Relaxed structures from a DFT study of the reaction MoH2Cp2* → MoH2(Cp)* + (Cp)* on Si-terminated tetragonal MoSi2(112) precovered with 4.8 CH3 per nm²

They can include metastable forms and reference structures, such as a clean host or a free molecule. Learned potentials proposed many of the starting structures, and made any amorphous part.

A slab (C8H24Mo32Si80), relaxed in rev-vdW-DF2 with the first 64 atoms held:
144
Lattice="12.8556 0 0 -0.0108 12.8556 0 0 0 27.5" pbc="T T F"
Si 0.033 0.033 6
Si 6.461 0.033 6
Si 3.244 3.247 6
Si 9.672 3.247 6
Si 0.028 6.461 6
Si 6.456 6.461 6
Si 3.239 9.675 6
Si 9.667 9.675 6
Si 4.03 0.817 6.673
Si 10.458 0.817 6.673
Si 0.814 4.031 6.673
Si 7.242 4.031 6.673
Si 4.025 7.245 6.673
Si 10.453 7.245 6.673
Si 0.808 10.459 6.673
Si 7.236 10.459 6.673
Mo 1.63 1.631 7.321
Mo 8.058 1.631 7.321
Mo 4.841 4.845 7.321
Mo 11.269 4.845 7.321
Mo 1.624 8.059 7.321
Mo 8.052 8.059 7.321
Mo 4.836 11.273 7.321
Mo 11.263 11.273 7.321
Si 5.657 2.445 7.968
Si 12.085 2.445 7.968
Si 2.44 5.659 7.968
Si 8.868 5.659 7.968
Si 5.652 8.873 7.968
Si 12.079 8.873 7.968
Si 2.435 12.087 7.968
Si 8.863 12.087 7.968
Si 0.015 0.015 8.641
Si 6.443 0.015 8.641
Si 3.226 3.229 8.641
Si 9.654 3.229 8.641
Si 0.01 6.443 8.641
Si 6.438 6.443 8.641
Si 3.221 9.657 8.641
Si 9.649 9.657 8.641
Mo 4.042 0.829 9.289
Mo 10.47 0.829 9.289
Mo 0.826 4.043 9.289
Mo 7.253 4.043 9.289
Mo 4.037 7.257 9.289
Mo 10.465 7.257 9.289
Mo 0.82 10.471 9.289
Mo 7.248 10.471 9.289
Si 1.642 1.643 9.937
Si 8.069 1.643 9.937
Si 4.853 4.857 9.937
Si 11.281 4.857 9.937
Si 1.636 8.071 9.937
Si 8.064 8.071 9.937
Si 4.847 11.285 9.937
Si 11.275 11.285 9.937
Si 5.639 2.427 10.609
Si 12.066 2.427 10.609
Si 2.422 5.641 10.609
Si 8.85 5.641 10.609
Si 5.633 8.855 10.609
Si 12.061 8.855 10.609
Si 2.417 12.069 10.609
Si 8.845 12.069 10.609
Mo 0.012 0.015 11.246
Mo 3.221 3.225 11.243
Mo 9.642 3.215 11.231
Mo 6.435 6.439 11.248
Mo 0.02 6.451 11.231
Mo 9.645 9.665 11.245
Mo 6.447 0.008 11.253
Mo 3.217 9.653 11.255
Si 10.454 0.814 11.845
Si 4.02 0.813 11.868
Si 7.236 4.03 11.866
Si 0.78 4.056 11.869
Si 4.008 7.244 11.881
Si 10.479 7.209 11.868
Si 0.811 10.44 11.88
Si 7.232 10.452 11.868
Si 8.046 1.643 12.721
Si 11.279 11.259 12.734
Si 1.639 1.647 12.76
Si 4.84 4.853 12.757
Si 1.58 8.011 12.767
Si 8.066 8.068 12.759
Si 4.843 11.278 12.772
Si 11.394 4.973 13.04
Mo 5.63 2.417 13.123
Mo 12.05 2.412 13.146
Mo 2.413 5.614 13.134
Mo 8.84 5.636 13.118
Mo 5.628 8.843 13.122
Mo 12.035 8.841 13.133
Mo 2.411 12.063 13.12
Mo 8.829 12.057 13.169
Si 0.065 0.021 13.825
Si 6.456 0.043 13.837
Si 3.279 3.24 13.825
Si 9.671 3.305 13.79
Si 6.473 6.466 13.83
Si 3.236 9.672 13.826
Si 9.661 9.692 13.822
Si 10.414 0.806 14.294
Si 0.137 6.577 14.276
Si 4.002 0.754 14.485
Si 0.858 3.928 14.451
Si 7.2 3.99 14.473
Si 4.042 7.159 14.491
Si 10.323 7.29 14.457
Si 7.166 10.405 14.492
Si 0.738 10.458 14.493
C 0.381 6.822 16.175
C 0.805 3.611 16.333
C 10.03 7.246 16.344
C 3.994 0.75 16.391
C 7.189 3.963 16.378
C 4.138 7.198 16.4
C 7.167 10.419 16.397
C 0.767 10.566 16.4
H 1.007 2.539 16.487
H 1.417 6.598 16.457
H 8.956 7.438 16.506
H 0.139 7.854 16.459
H 7.453 2.951 16.725
H 12.655 3.82 16.73
H 6.175 4.195 16.739
H 10.254 6.245 16.744
H 12.579 6.152 16.747
H 5.051 7.716 16.729
H 1.302 11.47 16.725
H 2.992 1.026 16.756
H 4.733 1.452 16.804
H 7.899 4.687 16.804
H 4.14 6.171 16.8
H 3.268 7.728 16.816
H 7.433 9.418 16.771
H 1.274 9.687 16.827
H 12.593 10.597 16.79
H 6.153 10.656 16.756
H 7.877 11.156 16.8
H 4.207 12.589 16.753
H 1.547 4.204 16.888
H 10.617 7.996 16.892
